Calculated properties

rock-salt rubidium fluoride (Fm-3m), single point on the r2SCAN geometry
functional: DD-r²SCANH with spin-orbit coupling
calculated Eg^dir: 11.30 eV
observed: band gap = 10.4 eV

Ga2 Ru1 (Fddd)
functional: optB88-vdW
mean atomic volume: 14.5 Å³/atom